First-principles data

FeAs2O (Pmc21), -3.6% uniaxial strain along [100], other dimensions held | HSE06+D3(BJ) | magnetic moment per atom: 0.00 μB per atom
tetragonal TaZrScO6 (P42nm), -1.2% biaxial strain in the (001) plane | HSE06 hybrid DFT | softest optical mode frequency at q = 0 (negative if unstable): 69.71 1/cm